Calculations on CaInIrZn (Cmc21, No. 36) with r²SCAN yield a colour parameter L* of 81, an a* (CIELAB colour) of -1, a b* (CIELAB color) of 6 and a C* (CIELAB color) of 6.
Calculations on Rb3La3HfS8 (R-3m) with r2SCAN with spin–orbit coupling yield a spin splitting of the valence band of 0.00 meV, a spin-splitting coefficient α_VB of 0.00 eV Å, an energy separation of the spin-split conduction bands of 0.00 meV and a CB spin-splitting coefficient α of 0.00 eV Å.
With r²SCAN, we obtain for Ru2Sn3Y3 (C2/m, No. 12) a density of states at the Fermi energy including spin-orbit interaction of 0.50 per eV per atom.
With r²SCAN, we obtain for ScMg2In (Amm2) an interband part of Im ε(ω) at a photon energy of 0.5 eV of 72, an interband part of Im ε(ω) at a photon energy of 0.75 eV of 39, an interband part of Im ε(ω) at a photon energy of 1 eV of 28, an interband part of Im ε(ω) at a photon energy of 1.25 eV of 29, an interband part of Im ε(ω) at a photon energy of 1.5 eV of 28 and an interband part of Im ε(ω) at a photon energy of 2 eV of 20.
Calculations on O3SnSr (C2221, No. 20) with r²SCAN yield an enthalpy of formation of -2.37 eV per atom.
With r²SCAN, we obtain for Zr2Cu2In (Cmmm) a K_0 of 113 GPa.
Calculations on NiSi2 (Fm-3m) with r²SCAN yield an optical reflectivity R at 450 nm of 51 %, an optical reflectivity R at 550 nm of 45 %, an optical reflectivity R at 633 nm of 40 % and an optical reflectivity R at 650 nm of 38 %.
With r2SCAN+rVV10, we obtain for CaSb5Sc4 (Immm, No. 71) a position of the reflectivity dip of 700 nm and a R at the reflectance dip of 39 %.
Calculations on FeNiY (Imma, No. 74) with r²SCAN yield an optical reflectivity R at 450 nm of 51 %, an optical reflectivity R at 550 nm of 56 %, an optical reflectivity R at 633 nm of 59 % and an optical reflectivity R at 650 nm of 60 %.
Calculations on AsSb3Te3 (R-3m, No. 166) with r2SCAN+rVV10 yield a calculated E_g (with SOC) of 0.00 eV.
With r²SCAN, we obtain for Mg2Ir5SiB2 (P4/mbm) an enthalpy of formation of -0.65 eV per atom.
Calculations on CeI4Sr (C2/c, No. 15) with r2SCAN+U yield a ratio of bulk to shear moduli (K/G) of 1.82, a longitudinal wave velocity of 2.74 km s⁻¹, a speed of sound (transverse waves) of 1.54 km s⁻¹, an average sound velocity of 1.72 km s⁻¹, a Debye temperature T_D of 149 K and a lower limit of lattice thermal conductivity of 0.28 W/(m·K).
Calculations on Cl8CsMnPb2 (P-1, No. 2) with r2SCAN+U+rVV10 yield a mean Bader charge on cesium atoms of 0.88 e, a mean Bader charge on lead atoms of 1.33 e, a mean Bader charge on manganese atoms of 1.60 e and a mean Bader charge on chlorine atoms of -0.64 e.
With r²SCAN, we obtain for As4Sc3Ti (Cmmm, No. 65) an interband part of Im ε(ω) at a photon energy of 3 eV of 13 and an interband part of Im ε(ω) at a photon energy of 5 eV of 9.2.
Calculations on O4TiV (P2/c, No. 13) with r2SCAN+U yield a V–O nearest-neighbor distance of 1.84 Å and a Ti–O nearest-neighbor distance of 1.87 Å.
Calculations on ordered Mg0.5Hg0.5Se (I-42d, No. 122) with r2SCAN+rVV10 yield a mean Bader charge on magnesium atoms of 1.65 e, a mean Bader charge on mercury atoms of 0.44 e and a mean Bader charge on selenium atoms of -1.05 e.
With r2SCAN+rVV10, we obtain for Br6MgPbRb2 (P21/c, No. 14) an occupied Br 4p band centre relative to the VBM of -1.36 eV.
Calculations on LiNb8O10 (I41/amd, No. 141) with r²SCAN yield a ρλ figure of merit along the worst transport axis of 60.8 ×10⁻¹⁶ Ω m².
Calculations on AgCs3F6 (I4/mmm, No. 139) with r²SCAN yield a mean Bader charge on cesium atoms of 0.92 e, a mean Bader charge on silver atoms of 1.52 e and a mean Bader charge on fluorine atoms of -0.71 e.
Calculations on CoFeH6Pa (P-6m2, No. 187) with r²SCAN yield a μ_0M_s of 0.22 T and a spin polarization at E_F of -69 %.
Calculations on CHfSZr (P63mc, No. 186) with r²SCAN yield an average Bader volume per Hf atom of 12.2 Å^3, an average Bader volume per Zr atom of 12.8 Å^3, an average Bader volume per C atom of 14.7 Å^3 and an average Bader volume per S atom of 21.0 Å^3.
With r2SCAN+rVV10, we obtain for CaPtSr2 (Cmcm, No. 63) a ρλ figure of merit along the worst transport axis of 64.1 ×10⁻¹⁶ Ω m².
Calculations on B2In2Rh6Sn3 (P-62m, No. 189) with r²SCAN yield a volume per atom of 16.2 Å³ per atom.
With r²SCAN, we obtain for ordered Sc3Ga0.25Al0.75 (P4/mmm, No. 123) a μ_0M_s of 0.24 T and a spin polarization at E_F of 59 %.
With r²SCAN, we obtain for Na3Tl5 (I4/mmm) an interband part of Im ε(ω) at a photon energy of 3 eV of 3.1 and an interband part of Im ε(ω) at a photon energy of 5 eV of 3.0.
With r2SCAN+rVV10, we obtain for La6PSb5 (C2/m, No. 12) a density of states at the Fermi energy including spin-orbit interaction of 0.10 per eV per atom.
Calculations on F9Fe10O11 (Pm, No. 6) with r2SCAN+U yield a μ_0M_s of 0.036 T.
Calculations on Mg2NiRh (Fm-3m, No. 225) with r²SCAN yield an average Bader volume per Mg atom of 5.2 Å^3, an average Bader volume per Ni atom of 19.6 Å^3 and an average Bader volume per Rh atom of 26.8 Å^3.
Calculations on AgMn2InS4 (I-42m) with r²SCAN yield a shear modulus μ of 16.2 GPa, an elastic modulus of 44.7 GPa, a Poisson's ratio σ of 0.38, a density of 4.18 g/cm3, a K of 59.9 GPa and an A^U of 0.95.
With r2SCAN with spin–orbit coupling, we obtain for Na2LiIBr6 (P1) a spin splitting of the valence band of 17 meV, a spin-splitting coefficient α_VB of 0.20 eV Å and an energy separation of the spin-split conduction bands of 19 meV.
With r2SCAN+rVV10, we obtain for ordered Hg0.5Cd0.5Br (R-3m, No. 166) an energy offset between the first and second valence bands of 2.02 eV.
With r2SCAN+rVV10, we obtain for As4Ba2CaIn2 (C2/m, No. 12) a Ca quadrupolar coupling constant C_Q (absolute value) of 4.03 MHz, a highest ν_NQR(Ca) of 0.864 MHz, a zz component of the In electric-field-gradient tensor in its principal axis system of -9.36 ×10²¹ V/m², a (V_xx − V_yy)/V_zz at the In site of 0.89, an In quadrupolar coupling constant C_Q (absolute value) of 175 MHz and a highest ν_NQR(In) of 27.2 MHz.